Computed values

Within r2SCAN with spin–orbit coupling, negative charge carriers (e⁻) in GeSiO4 in I-4 is found to have a Seebeck coefficient at 600 K and a carrier concentration of 1e+18 cm⁻³ of -504 μV K⁻¹, a Seebeck coefficient at 600 K and a carrier concentration of 1e+19 cm⁻³ of -308 μV K⁻¹ and a Seebeck coefficient at 600 K and a carrier concentration of 1e+20 cm⁻³ of -132 μV K⁻¹.

AsTe in P-1 (at 300 K) was studied in r2SCAN+rVV10, where its force from third-order IFCs as % of that from second-order IFCs at classical thermal displacements equals 20, its percentage contribution of four-phonon processes to the scattering of heat-carrying phonons equals 19 and its percent of lattice heat conduction due to interband phonon tunneling equals 6.